According to rev-vdW-DF2 on r²SCAN+rVV10 geometries, the reaction Si-Si + H2S → Si-SH + H-Si of one molecule with one Si-Si bond in a-SiC:H with 42 at.% H (modeled as Si$_{40}$C$_{44}$H$_{60}$) (at one 2.39 Å bond picked as typical, with the attacked Si bonded to 1 H, 2 C and 1 Si, and the leaving Si to 2 C and 2 Si at angles of 95°, 115° and 130° to the bond) (remark: the same calculation in r2SCAN+rVV10 missed its lab check on reaction energies; the glass is a bond-switching model) has an overall reaction energy from the free gas molecule and guest-free glass to the product (negative if downhill) of 1.31 eV.
According to optB88-vdW//rev-vdW-DF2, the reaction SiClI* → SiCl* + I* on Co/Si-terminated CoSi2(110) (remark: not checked against measurements) has a surface reaction energy ΔE, each adsorbate in its own cell of -0.48 eV.
At the rev-vdW-DF2 level, the reaction HfCp2(NH)Cl* → HfCp2NCl* + H* on Hf/N-terminated HfN(100) (remark: this method puts whole depositions too far uphill) shows a surface reaction energy ΔE, each adsorbate in its own cell of 0.26 eV.
At the rev-vdW-DF2 level, the Si$_{2}$H$_{6}$* + Br* → SiH$_{3}$SiH$_{2}$* + HBr* step on Si-terminated Mo$_{3}$Si(110) bearing a Br precoverage of 7.4 atoms per nm² (1.35 nm² cell) (remark: not checked against measurements; the layer rearranges into a higher form than its reference, and a lower one may exist; an adsorbed state may be short-lived) shows a surface reaction energy ΔE, each adsorbate in its own cell of 0.27 eV.
At the rev-vdW-DF2 level, the reaction SiH4* → SiH3* + H* on Ru/Si-terminated CsCl-type RuSi(110) precovered with 2.1 tmm per nm² (0.97 nm² cell, tmm: trimethylenemethane) (remark: not checked against measurements; it may split as it lands) shows a surface reaction energy ΔE, each adsorbate in its own cell of -0.16 eV.
According to RPBE//rev-vdW-DF2, scission of surface-bound OCHC(C)CHO into surface-bound CCCHO and HCO on Ir(100) (remark: not checked against measurements) has a surface reaction energy ΔE, each adsorbate in its own cell of 0.30 eV.
According to rev-vdW-DF2, the surface reaction CHCC_ads → CCC_ads + H_ads on RuAl(110), Al/Ru termination (remark: not checked against measurements) has a surface reaction energy ΔE, each adsorbate in its own cell of 0.17 eV.
At the r²SCAN+rVV10//rev-vdW-DF2 level, the dissociation of adsorbed Rh(CH$_{2}$CHCH$_{2}$)$_{3}$ into adsorbed Rh(CH$_{2}$CHCH$_{2}$)$_{2}$(CH$_{2}$CHCH) and H on Rh(111) (remark: this method puts whole depositions too far uphill; the slab's lower magnetic state isn't used) shows a surface reaction energy ΔE, each adsorbate in its own cell of -2.00 eV.
At the r²SCAN+rVV10 level, the reaction AsH2* → AsH* + H* (decomposition of an adsorbed fragment; the group's H moves to a surface As atom that is three or more bonds from its site) at two bonded surface atoms (Al-AsH2 and As-H) on otherwise clean AlAs(110) (1.36 nm² cell) (remark: not checked against measurements) shows an energy of reaction of 0.94 eV.
At the r²SCAN+rVV10//rev-vdW-DF2 level, the reaction Al(EtCp)I* → Al(EtCp)* + I* on Al-terminated Ni2Al3(10-11) (remark: this method puts whole depositions too far uphill) shows a surface reaction energy ΔE, each adsorbate in its own cell of -0.31 eV.
According to rev-vdW-DF2, surface CH$_{3}$C(C)NCCHN splitting into CH$_{3}$C(C)NC and HCN, all adsorbed, on Al/Co-terminated CoAl(110) precovered with 2.2 I per nm² (0.91 nm² cell) (remark: not checked against measurements) has a surface reaction energy ΔE, each adsorbate in its own cell of -0.54 eV.
At the r²SCAN+rVV10//rev-vdW-DF2 level, the reaction Ti(N(CH3)2)2Cl2* + SiH3* → Ti(N(CH3)2)2Cl* + SiH3Cl* on Si/Ti-terminated C54-TiSi2(131) (axes a < b < c) (remark: this method puts whole depositions too far uphill) shows a surface reaction energy ΔE, each adsorbate in its own cell of 0.34 eV.